Calculated properties

With r²SCAN, Reuss's bound at 300 K, we obtain for orthorhombic Na2AuP (Cmcm, no. 63) a Reuss bulk modulus KR at 300 K (r2SCAN) of 30 GPa.

With r2SCAN meta-GGA, we obtain for orthorhombic CaGeN2 (P2_12_12_1, no. 19) an E_form of -0.80 eV/atom.